Simulation summary

| compound | symmetry | theory | remark | energy relative to the composition-weighted average of Li2TaNbS6 and Na2TaNbS6 in their R3 forms [meV per atom] |
|---|---|---|---|---|
| rhombohedral NaLiTaNbS6 | R3, rhombohedral | optB86b-vdW | doubtful: it includes the strain energy of another functional's geometry | 7.018 |